Computed values

ωB97M-V/SMD//B3LYP-D4 predicts that Si–Si bond rupture in aqueous medium with HF$_{2}$⁻ as the etching species (silicon represented by the cluster SiH$_{2}$(SiH$_{3}$)–SiH$_{3}$) (associative pathway, 4 additional explicit waters, etchant concentration 1 mol/L) (remark: this method missed its lab check) has a Gibbs energy of activation at 25 °C taken as the largest increase from the reactants or any preceding minimum of 104.7 kJ mol⁻¹, a log10 of the Eyring rate constant per bond (s⁻¹) at 25 °C and 1 M etchant of -5.5 and a log_10 of the per-bond second-order Eyring rate constant (M⁻¹ s⁻¹) at 25 °C in the dilute limit of -5.5. ωB97M-V/C-PCM//B3LYP-D4 gives the splitting of the Si–O linkage of Si(NH$_{2}$)(OH)$_{2}$-OSiH$_{3}$ (a molecular model of silicon oxynitride) by the H$_{2}$PO$_{4}$⁻ anion in aqueous media (plus 3 explicit H2O, etchant conc. 1 M, proceeding associatively on a path other than the lowest found) (remark: this method missed its lab check) a Gibbs energy of activation at 25 °C taken as the largest increase from the reactants or any preceding minimum of 86.5 kJ mol⁻¹. r2SCAN-D4/SMD//B3LYP-D4 gives the aqueous cleavage of the Zr-N bond of ZrF3-NH2 (a cluster model of the oxidised surface of a nitride of Zr) by water (3 further explicit waters, in pure water, hydrolysis) (remark: this method missed its lab check; the metal has fewer neighbors than in many solids, so may react far more easily than its film; the metal may hold too few waters; ωB97M-V's barriers on metals are below measured ones) a Gibbs energy of activation at 25 °C taken as the largest increase from the reactants or any preceding minimum of 46.4 kJ mol⁻¹ and a base-10 logarithm of the per-bond Eyring rate (s⁻¹) in neat water at 25 °C of 4.7. ωB97M-V/SMD//B3LYP-D4 predicts that the aqueous cleavage of the Ge-O bond of Ge(OH)-OGeOH (a cluster model of GeO) by water (3 further explicit waters, in pure water, associative path) (remark: this method missed its lab check) has a Gibbs energy of activation at 25 °C taken as the largest increase from the reactants or any preceding minimum of 36.3 kJ mol⁻¹ and a base-10 logarithm of the per-bond Eyring rate (s⁻¹) in neat water at 25 °C of 6.4. r2SCAN-D4/SMD//B3LYP-D4 predicts that the H$_{2}$O$_{2}$-induced oxidation in water of the In–P linkage in an In(OH)$_{2}$(H$_{2}$O)–PH$_{2}$ cluster representing InP (2 addl. explicit H2O, 1 M etchant, alt. path (not lowest found), stepwise oxidation) (remark: this method missed its lab check; the metal has fewer neighbors than in many solids, so may react far more easily than its film; the metal may hold too few waters; ωB97M-V's barriers on metals are below measured ones) has a Gibbs energy of activation at 25 °C taken as the largest increase from the reactants or any preceding minimum of 80.5 kJ mol⁻¹. PBE0-D3(BJ)/SMD//B3LYP-D4 gives the Ti-O bond-breaking step in wet etching of TiO$_{2}$ (modeled by the Ti(OH)$_{3}$-OTi(OH)$_{3}$ cluster) by liquid water (without additional explicit water molecules, etchant 1 mol L⁻¹, hydrolysis route) (remark: this method missed its lab check; the metal has fewer neighbors than in many solids, so may react far more easily than its film; the metal may hold too few waters; ωB97M-V's barriers on metals are below measured ones; forms with a further bridge, which can be much lower, were left out) a Gibbs energy of activation at 25 °C taken as the largest increase from the reactants or any preceding minimum of 48.8 kJ mol⁻¹ and a base-10 logarithm of the per-bond Eyring rate (s⁻¹) in neat water at 25 °C of 4.2. ωB97M-V/C-PCM//B3LYP-D4 gives the attack of water on SiF$_{3}$-OSn(OH)$_{3}$ (a cluster representing tin silicate) that breaks the Si–O bond in aqueous solution (+3 explicit H2O, pure H2O, associative) (remark: this method missed its lab check; the metal has fewer neighbors than in many solids, so may react far more easily than its film; the metal may hold too few waters; forms with a further bridge, which can be much lower, were left out) a Gibbs energy of activation at 25 °C taken as the largest increase from the reactants or any preceding minimum of 47.5 kJ mol⁻¹ and a base-10 logarithm of the per-bond Eyring rate (s⁻¹) in neat water at 25 °C of 4.5. ωB97M-V/SMD//B3LYP-D4 gives the breaking of the Ti-O bond by HF(aq) in titanium silicate modeled as the cluster Ti(OH)$_{3}$-OSi(OH)$_{3}$ (3 additional explicit H₂O, etchant at 1 mol L⁻¹, path starting with binding of the new group at the metal center) (remark: this method missed its lab check; the metal has fewer neighbors than in many solids, so may react far more easily than its film; the metal may hold too few waters; ωB97M-V's barriers on metals are below measured ones; forms with a further bridge, which can be much lower, were left out) a Gibbs energy of activation at 25 °C taken as the largest increase from the reactants or any preceding minimum of 45.7 kJ mol⁻¹ and a log10 of the Eyring rate constant per bond (s⁻¹) at 25 °C and 1 M etchant of 4.8. ωB97M-V/SMD//B3LYP-D4 predicts that the aqueous cleavage of the Si-O bond of Si(OH)$_{2}$-O in the ring Si(OH)$_{2}$O(SiH$_{2}$O)$_{2}$ (a cluster model of strained SiO$_{2}$) by HF with HCl (3 additional explicit water molecules, 1 M preassociated etchant, alternative associative pathway, not the lowest path found) (remark: this method missed its lab check) has a Gibbs energy of activation at 25 °C taken as the largest increase from the reactants or any preceding minimum of 60.2 kJ mol⁻¹. LC-ωPBE-D3(BJ)/SMD//B3LYP-D4 gives the aqueous cleavage of the Si-O bond of Si(CH3)2(OH)-OSiH3 (a cluster model of a low-k organosilicate) by water (helped by NH3) (3 further explicit waters, etchant at 1 mol/L, associative path) (remark: this method missed its lab check) a Gibbs energy of activation at 25 °C taken as the largest increase from the reactants or any preceding minimum of 84.2 kJ mol⁻¹ and a log10 of the Eyring rate constant per bond (s⁻¹) at 25 °C and 1 M etchant of -2.0. ωB97M-V/SMD//B3LYP-D4 predicts that the aqueous cleavage of the Ge-O bond of GeH2(GeH3)-OH (a cluster model of germanium) by OH⁻ (associative pathway, 3 additional explicit waters, etchant concentration 1 mol/L) (remark: this method missed its lab check) has a Gibbs energy of activation at 25 °C taken as the largest increase from the reactants or any preceding minimum of 41.0 kJ mol⁻¹, a log10 of the Eyring rate constant per bond (s⁻¹) at 25 °C and 1 M etchant of 5.6 and a log_10 of the per-bond second-order Eyring rate constant (M⁻¹ s⁻¹) at 25 °C in the dilute limit of 5.6. ωB97M-V/C-PCM//B3LYP-D4 predicts that aqueous Ga-O scission with HF$_{2}$⁻ as the etching species (Ga(OH)$_{2}$(H$_{2}$O)-OGa(OH)$_{2}$(H$_{2}$O) cluster for Ga$_{2}$O$_{3}$) (3 additional explicit H₂O, etchant at 1 mol L⁻¹, path starting with binding of the new group at the metal center) (remark: this method missed its lab check; the metal has fewer neighbors than in many solids, so may react far more easily than its film; the metal may hold too few waters; ωB97M-V's barriers on metals are below measured ones; forms with a further bridge, which can be much lower, were left out) has a Gibbs energy of activation at 25 °C taken as the largest increase from the reactants or any preceding minimum of 20.3 kJ mol⁻¹ and a log10 of the Eyring rate constant per bond (s⁻¹) at 25 °C and 1 M etchant of 9.2. ωB97M-V/C-PCM//B3LYP-D4 predicts that the aqueous cleavage of the Si-N bond of Si(OH)3-NHSiH3 (a cluster model of silicon nitride) by HF (1 further explicit water, etchant at 1 mol/L, associative path) (remark: this method missed its lab check; ωB97M-V's Si-N barriers are far below those from measured etch rates) has a Gibbs energy of activation at 25 °C taken as the largest increase from the reactants or any preceding minimum of 65.5 kJ mol⁻¹ and a log10 of the Eyring rate constant per bond (s⁻¹) at 25 °C and 1 M etchant of 1.3. DLPNO-CCSD(T)/CBS//B3LYP-D4 plus ωB97M-V/SMD solvation gives the oxidation of the Si–H bond in the silicon cluster model Si(SiH$_{3}$)(OH)$_{2}$–H by ClO⁻ in aqueous solution (multistep oxidation in 1 M etchant with 3 extra explicit solvent waters) (remark: this method missed its lab check; only the oxidant's O transfer was searched, and its Cl transfer may be much faster) a Gibbs energy of activation at 25 °C taken as the largest increase from the reactants or any preceding minimum of 63.2 kJ mol⁻¹ and a log10 of the Eyring rate constant per bond (s⁻¹) at 25 °C and 1 M etchant of 1.7. PBE0-D3(BJ)/SMD//B3LYP-D4 gives Hf–N bond cleavage in Hf(OH)$_{3}$-NHHf(OH)$_{3}$ (a cluster model of an oxidized hafnium nitride surface) by HF in aqueous solution (3 additional explicit H₂O, etchant at 1 mol L⁻¹, path starting with binding of the new group at the metal center) (remark: this method missed its lab check; the metal has fewer neighbors than in many solids, so may react far more easily than its film; the metal may hold too few waters; ωB97M-V's barriers on metals are below measured ones; forms with a further bridge, which can be much lower, were left out) a Gibbs energy of activation at 25 °C taken as the largest increase from the reactants or any preceding minimum of 57.3 kJ mol⁻¹ and a log10 of the Eyring rate constant per bond (s⁻¹) at 25 °C and 1 M etchant of 2.7. ωB97M-V/SMD//B3LYP-D4 gives wet-chemical scission of the organosilicate low-k model compound Si(OH)$_{2}$F–CH$_{3}$ at its Si–C bond by two molecules of HF in aqueous medium (+3 explicit H2O, [etchant] = 1 mol/L, preassociated, alternative path 2 (not the lowest), associative) (remark: this method missed its lab check) a Gibbs energy of activation at 25 °C taken as the largest increase from the reactants or any preceding minimum of 153.5 kJ mol⁻¹. DLPNO-CCSD(T)/CBS//B3LYP-D4 plus ωB97M-V/SMD solvation predicts that the silicon nitride wet-etch step in which two HF molecules cleave the Si-N bond of the model cluster Si(OH)F$_{2}$-NHSiH$_{3}$ in water (associative mechanism, 3 additional explicit waters, preformed etchant complex at 1 mol/L) (remark: this method missed its lab check; ωB97M-V's Si-N barriers are far below those from measured etch rates) has a Gibbs energy of activation at 25 °C taken as the largest increase from the reactants or any preceding minimum of 50.3 kJ mol⁻¹ and a base-10 logarithm of the per-bond Eyring rate in s⁻¹ at 25 °C and a pre-associated etchant concentration of 1 mol L⁻¹ of 4.0. r2SCAN-D4/SMD//B3LYP-D4 predicts that Si–Si bond breaking by HF attack on SiH(SiH$_{3}$)$_{2}$-SiH$_{3}$ in water (cluster model for Si) (plus 2 explicit H2O, etchant conc. 1 M, proceeding associatively on a path other than the lowest found) (remark: this method missed its lab check) has a Gibbs energy of activation at 25 °C taken as the largest increase from the reactants or any preceding minimum of 133.3 kJ mol⁻¹. ωB97M-V/SMD//B3LYP-D4 gives the wet chemical oxidation of the Si-Si bond in silicon (cluster model Si(SiH$_{3}$)$_{2}$F-SiH$_{3}$) by aqueous ClO⁻ (multistep oxidation in 1 M etchant with 3 extra explicit solvent waters) (remark: this method missed its lab check; rough, as its top isn't a saddle; only the oxidant's O transfer was searched, and its Cl transfer may be much faster) a Gibbs energy of activation at 25 °C taken as the largest increase from the reactants or any preceding minimum of 33.6 kJ mol⁻¹, a log10 of the Eyring rate constant per bond (s⁻¹) at 25 °C and 1 M etchant of 6.9 and a log_10 of the per-bond second-order Eyring rate constant (M⁻¹ s⁻¹) at 25 °C in the dilute limit of 6.9. ωB97M-V/C-PCM//B3LYP-D4 predicts that acidic Hf–N hydrolysis of HfF$_{3}$-NH$_{2}$ (oxidized Hf nitride surface cluster) with H$_{3}$O⁺(aq) (hydrolysis reaction, 3 additional explicit waters, etchant concentration 1 mol/L) (remark: this method missed its lab check; the metal has fewer neighbors than in many solids, so may react far more easily than its film; the metal may hold too few waters; ωB97M-V's barriers on metals are below measured ones) has a Gibbs energy of activation at 25 °C taken as the largest increase from the reactants or any preceding minimum of 37.6 kJ mol⁻¹ and a log10 of the Eyring rate constant per bond (s⁻¹) at 25 °C and 1 M etchant of 6.2. ωB97M-V/C-PCM//B3LYP-D4 gives the reaction of HCl with Al(OH)F(H$_{2}$O)–NHAl(OH)$_{2}$(H$_{2}$O) (model compound for AlN) that cleaves the Al–N linkage in aqueous solution (route starting with metal binding of the new group, in 1 M pre-associated etchant with 3 extra explicit solvent waters) (remark: this method missed its lab check; the metal has fewer neighbors than in many solids, so may react far more easily than its film; the metal may hold too few waters; ωB97M-V's barriers on metals are below measured ones; forms with a further bridge, which can be much lower, were left out) a Gibbs energy of activation at 25 °C taken as the largest increase from the reactants or any preceding minimum of 92.3 kJ mol⁻¹ and a base-10 logarithm of the per-bond Eyring rate in s⁻¹ at 25 °C and a pre-associated etchant concentration of 1 mol L⁻¹ of -3.4. PBE0-D3(BJ)/SMD//B3LYP-D4 predicts that the aqueous cleavage of the Si-N bond of SiH-NH at a corner of the cage Si4(NH)6, whose other corners bear H (a cluster model of silicon nitride) by water (helped by H3PO4) (3 further explicit waters, etchant at 1 mol/L, an alternative to the lowest path found, associative path) (remark: this method missed its lab check; ωB97M-V's Si-N barriers are far below those from measured etch rates) has a Gibbs energy of activation at 25 °C taken as the largest increase from the reactants or any preceding minimum of 20.4 kJ mol⁻¹. r2SCAN-D4/SMD//B3LYP-D4 gives the aqueous cleavage of the Sn-O bond of Sn(OH)-OSnOH (a cluster model of SnO) by F⁻ (3 further explicit waters, etchant at 1 mol/L, a path on which the metal first binds the new group) (remark: this method missed its lab check; the metal has fewer neighbors than in many solids, so may react far more easily than its film; the metal may hold too few waters; ωB97M-V's barriers on metals are below measured ones; forms with a further bridge, which can be much lower, were left out) a Gibbs energy of activation at 25 °C taken as the largest increase from the reactants or any preceding minimum of 23.9 kJ mol⁻¹ and a log10 of the Eyring rate constant per bond (s⁻¹) at 25 °C and 1 M etchant of 8.6. LC-ωPBE-D3(BJ)/SMD//B3LYP-D4 predicts that the reaction of HF with SiF$_{3}$–OSi(OH)$_{3}$ (model compound for SiO$_{2}$) that cleaves the Si–O linkage in aqueous solution (plus 2 explicit H2O, etchant conc. 1 M, proceeding associatively on a path other than the lowest found) (remark: this method missed its lab check) has a Gibbs energy of activation at 25 °C taken as the largest increase from the reactants or any preceding minimum of 45.0 kJ mol⁻¹.